amorphous oxide with a metal composition of In:Ga:Zn = 2:1:2, O atom (bonded to 4 In; 3.62 Å from the defect) at an O vacancy (charge +2; the missing O was bonded to 2 In, 1 Ga and 1 Zn; nearest metals Zn at 2.0 Å, Ga at 2.4 Å, In at 2.4 Å, In at 2.4 Å and Zn at 3.2 Å) / LAK on r2SCAN geometries (remark: such values missed their lab check; a learned potential made the glass; includes a lasting rearrangement of the glass) / electric quadrupole coupling constant C_Q of the O-17 nucleus: -0.64 MHz
amorphous oxide with a metal composition of In:Ga:Zn = 1:2:1, O atom (bonded to 1 In, 2 Ga and 1 Zn; 3.80 Å from the defect) at an O vacancy (charge 0; the missing O was bonded to 1 In, 1 Ga and 1 Zn; nearest metals Ga at 1.6 Å, Zn at 1.8 Å, In at 2.0 Å, Zn at 3.4 Å and Ga at 3.5 Å) / LAK on r2SCAN geometries (remark: such values missed their lab check; a learned potential made the glass) / electric quadrupole coupling constant C_Q of the O-17 nucleus: 4.09 MHz